DFT results

Formula & Space group & System & measured & Functional & Remark & Result \\
\hline
B2 AgMg & - & at a pressure of 4 GPa & AgMg (Pm-3m) at ambient pressure: melting point = 820 °C & PBEsol & - & electronic DOS in a window of about ±0.2 eV centered on the Fermi energy 0.265 states/eV per atom; average electron speed at the Fermi level 13.38 10⁵ m/s; T$_m$ 1329 K \\
AgAuCu$_2$ & P3m1 & +2.4% (10$\bar{1}$0) biaxial strain, out-of-plane dimension fixed & - & PBEsol & - & electronic DOS in a window of about ±0.2 eV centered on the Fermi energy 0.301 states/eV per atom; average electron speed at the Fermi level 10.99 10⁵ m/s \\
Ir$_2$O$_5$Pb$_2$ & P4/mmm & - & - & PBEsol & doubtful & electronic DOS in a window of about ±0.2 eV centered on the Fermi energy 0.603 states/eV per atom \\
BaSrZrRuO6 & Pmmm & - & - & r²SCAN & doubtful & electronic DOS in a window of about ±0.2 eV centered on the Fermi energy 0.170 states/eV per atom; spin polarization P close to the Fermi level -99.95 %; highest spin moment of any atom 1.434 μB \\
Co4NiPtCu2 & P2/m & - & - & PBEsol & - & electronic DOS in a window of about ±0.2 eV centered on the Fermi energy 1.184 states/eV per atom; spin polarization P close to the Fermi level -69.26 %; highest spin moment of any atom 1.706 μB \\
AlZn & Fd$\bar{3}$m & in the LiAl lattice & - & WC & doubtful & electronic DOS in a window of about ±0.2 eV centered on the Fermi energy 0.347 states/eV per atom \\
HfN$_5$Nb$_2$Zr$_2$ & I4mm & at a pressure of 20 GPa & - & PBE & - & electronic DOS in a window of about ±0.2 eV centered on the Fermi energy 0.319 states/eV per atom \\
N$_2$TiZr & P$\bar{6}$m2 & starting from the P3m1 structure & - & SCAN & - & electronic DOS in a window of about ±0.2 eV centered on the Fermi energy 0.277 states/eV per atom; relative energy vs. the P$\bar{6}$m2 polymorph 0.00 meV per atom \\
HfSi$_4$Ti & Amm2 & +1% [001] uniaxial strain & - & PBE & - & electronic DOS in a window of about ±0.2 eV centered on the Fermi energy 0.219 states/eV per atom \\
AgAlAu$_4$ & P$\bar{6}$m2 & - & - & BLYP & - & electronic DOS in a window of about ±0.2 eV centered on the Fermi energy 0.313 states/eV per atom \\
FeSi & Fm$\bar{3}$m & - & - & PBE & not the ground state & electronic DOS in a window of about ±0.2 eV centered on the Fermi energy 1.467 states/eV per atom; average electron speed at the Fermi level 2.652 10⁵ m/s; spin polarization P close to the Fermi level -60.16 %; highest spin moment of any atom 1.470 μB; relative energy vs. the P213 polymorph 756.8 meV per atom \\
NbS$_4$W & - & atomically thin sheet & - & LDA & - & electronic DOS in a window of about ±0.2 eV centered on the Fermi energy 0.459 states/eV per atom \\
hexagonal NV$_2$ & - & +1% [11$\bar{2}$0] uniaxial strain & - & revPBE & - & electronic DOS in a window of about ±0.2 eV centered on the Fermi energy 0.552 states/eV per atom \\
LiSi & Fd$\bar{3}$m & - & - & PBEsol & - & electronic DOS in a window of about ±0.2 eV centered on the Fermi energy 0.422 states/eV per atom \\
PPdPtSb & P3m1 & - & - & PBEsol & - & electronic DOS in a window of about ±0.2 eV centered on the Fermi energy 0.474 states/eV per atom; average electron speed at the Fermi level 5.992 10⁵ m/s \\
Ti2RuCu & P4mm & - & - & PBE & - & electronic DOS in a window of about ±0.2 eV centered on the Fermi energy 0.917 states/eV per atom; average electron speed at the Fermi level 2.768 10⁵ m/s \\